First-principles data

Task: estimate the r2SCAN result for Ba$_2$Ga$_7$Sn (space group P$\bar{4}$m2).
Answer: DOS(E$_F$) (with SOC) 0.26 per eV per atom

Q: What does r2SCAN give for Y$_2$PtCu$_3$ (space group Pmm2)?
A: The DOS(E$_F$) (with SOC) is 0.62 per eV per atom and the E$_{coh}$ (SOC) is 4.69 eV/atom.

Task: estimate the r2SCAN result for Ag$_3$Au$_3$Al$_2$ (space group Pmmm).
Answer: DOS(E$_F$) (with SOC) 0.26 per eV per atom

Task: estimate the r2SCAN result for BaNi$_4$Sn$_{12}$ (space group Im$\bar{3}$).
Answer: DOS(E$_F$) (with SOC) 0.46 per eV per atom

Task: estimate the r²SCAN+U result for TlFeTc$_2$O$_8$ (space group P$\bar{1}$).
Answer: DOS(E$_F$) (with SOC) 0.28 per eV per atom

Q: What does r2SCAN give for Zr6AuSn (space group Pm-3)?
A: The DOS(E$_F$) (with SOC) is 0.42 per eV per atom.

Q: What does r2SCAN give for MnCu$_4$Au (space group F$\bar{4}$3m)?
A: The DOS(E$_F$) (with SOC) is 0.39 per eV per atom.

Q: What does r2SCAN give for Zr$_2$TcIr (space group Fm$\bar{3}$m)?
A: The DOS(E$_F$) (with SOC) is 0.20 per eV per atom.

Q: What does r²SCAN+rVV10 give for YHfSb (space group P4/nmm)?
A: The DOS(E$_F$) (with SOC) is 0.78 per eV per atom.

Q: What does r2SCAN give for YScPt (space group P$\bar{6}$2m)?
A: The DOS(E$_F$) (with SOC) is 0.97 per eV per atom and the E$_{coh}$ (SOC) is 5.44 eV/atom.

Q: What does r2SCAN give for V$_6$PtSi (space group Pm$\bar{3}$)?
A: The DOS(E$_F$) (with SOC) is 1.31 per eV per atom and the E$_{coh}$ (SOC) is 5.19 eV/atom.

Task: estimate the r2SCAN result for HfNi4B4 (space group P42/nmc).
Answer: DOS(E$_F$) (with SOC) 0.45 per eV per atom and E$_{coh}$ (SOC) 5.87 eV/atom

Q: What does r²SCAN+rVV10 give for BaAgBi3 (space group Pmn21)?
A: The DOS(E$_F$) (with SOC) is 0.40 per eV per atom.

Task: estimate the r2SCAN result for Ba$_4$NpTa$_3$O$_{12}$ (space group Im$\bar{3}$m).
Answer: DOS(E$_F$) (with SOC) 0.30 per eV per atom

Q: What does r2SCAN give for Ca$_5$Rh$_2$Sb (space group I4/mcm)?
A: The DOS(E$_F$) (with SOC) is 0.44 per eV per atom.

Task: estimate the r2SCAN result for Ba$_2$MgPt$_3$Ge$_4$ (space group P$\bar{4}$m2).
Answer: DOS(E$_F$) (with SOC) 0.49 per eV per atom